{"compound": "α-cristobalite SiO2(101) surface with 4.9 single silanol groups per nm²", "system": "C atom (in a molecule with no bond to the surface; bonded to H, 2 C and Hf; one of 5 alike) of intact adsorbed HfCp(NMe2)3, θ = 0.61 nm⁻²", "method": "r²SCAN ΔSCF on r²SCAN+rVV10 geometries", "remark": "not checked against measurements", "C 1s BE shift from gas-phase CpHf(NMe2)3 (reference atom: C bonded to H, 2 C and Hf) [eV]": 0.39, "initial-state part of the C 1s shift (relative to C bonded to H, 2 C and Hf in gaseous HfCp(NMe2)3) [eV]": 1.07, "final-state (screening) part of the C 1s shift (relative to C bonded to H, 2 C and Hf in gaseous HfCp(NMe2)3) [eV]": -0.68}
{"compound": "bare Mo(110)", "system": "C atom (in C8H10O2Ru; bonded to 2 H, C and Ru; one of 2 alike) of the adsorbed product of the step Ru(dmbd)(CO)3 → Ru(dmbd)(CO)2* + CO* (dmbd = 2,3-dimethylbutadiene), coverage 0.89 per nm²", "method": "RPBE ΔSCF on r²SCAN+rVV10 geometries", "remark": "not checked against measurements; the product may have lower forms", "core-level C 1s binding-energy shift (relative to C bonded to 2 H, C and Ru in gaseous Ru(dmbd)(CO)3, after adding the adsorbate-free surface's work function) [eV]": -1.66}
{"compound": "clean Ru(0001)", "system": "C atom (bonded to 4 C) of intact adsorbed tBuCOOH, θ = 0.99 nm⁻²", "method": "r²SCAN ΔSCF on r²SCAN+rVV10 geometries", "remark": "not checked against measurements; the hole is probably overscreened in this small cell; a charge-transfer final state, so the main line may lie higher", "core-level C 1s binding-energy shift (relative to C bonded to 4 C in gaseous tBuCOOH, after adding the adsorbate-free surface's work function) [eV]": -0.40, "final-state (screening) part of the C 1s shift (relative to C bonded to 4 C in gaseous tBuCOOH, after adding the adsorbate-free surface's work function) [eV]": -1.55}
{"compound": "hydroxylated m-HfO2(-111) with terminal and bridging OH coverages of 2.3 and 2.3 nm⁻²", "system": "C atom (bonded to 2 H and 2 C; one of 2 alike) of intact adsorbed BuNH2, θ = 0.76 nm⁻²", "method": "r²SCAN ΔSCF on r²SCAN+rVV10 geometries", "remark": "not checked against measurements", "core-level C 1s binding-energy shift (relative to C bonded to 2 H and 2 C in gaseous BuNH2, 1.52 and 1.52 Å from its heavy neighbours) [eV]": -0.37, "initial-state part of the C 1s shift (relative to C bonded to 2 H and 2 C in gaseous BuNH2, 1.52 and 1.52 Å from its heavy neighbours) [eV]": 0.62, "final-state (screening) part of the C 1s shift (relative to C bonded to 2 H and 2 C in gaseous BuNH2, 1.52 and 1.52 Å from its heavy neighbours) [eV]": -0.99}
{"compound": "Si(100)-(2×1), with one OH and one H on each dimer, and every OH on the same side of the row", "system": "C atom (in C2H6Al; bonded to 3 H and Al; one of 2 alike) of reacted AlMe3 (split into C2H7AlO (with OH from the slab, on O) and CH3 (on Si)), coverage 0.85 per nm²", "method": "PBEsol ΔSCF on r²SCAN+rVV10 geometries", "remark": "not checked against measurements; other products may be lower", "C 1s XPS chemical shift vs. gas-phase Al(CH3)3 (its C bonded to 3 H and Al) [eV]": -1.47}
{"compound": "α-Al2O3 (0001) (hydroxylated, bridging OH: 15.3 nm⁻²)", "system": "C atom (in C2H6AlO; bonded to 2 H, C and Al) of the adsorbed product of the step O-AlEt2* + H2O → O-AlEt(OH)* + C2H6 (earlier: AlEt3 monomer binds at O-H and loses Et as C2H6), θ = 0.73 nm⁻²", "method": "HSE06 ΔSCF on r²SCAN+rVV10 geometries", "remark": "not checked against measurements; the product may have lower forms", "binding-energy shift ΔEB of the C 1s level relative to C with 2 H, C and Al as neighbors in gaseous Et3Al [eV]": -1.49}
{"compound": "Ir(111) surface with a 1/4 ML (2×2) oxygen overlayer in fcc hollow sites", "system": "C atom (bonded to 3 H and C; 2.4 Å above the adsorbate-free surface's top heavy atom) of intact adsorbed C2H6, θ = 0.98 nm⁻²", "method": "r²SCAN ΔSCF on r²SCAN+rVV10 geometries", "remark": "not checked against measurements", "chemical shift of the carbon 1s binding energy relative to C with 3 H and one C as neighbours in C2H6 vapour after adding the work function of the surface without adsorbate [eV]": -1.14, "initial-state contribution to the C 1s core-level shift relative to C bonded to 3 H and C in gas-phase C2H6 (work function of the adsorbate-free surface added) [eV]": 0.83, "C 1s final-state shift vs. C bonded to 3 H and one C in gas-phase C2H6 after addition of the adsorbate-free substrate's work function [eV]": -1.97}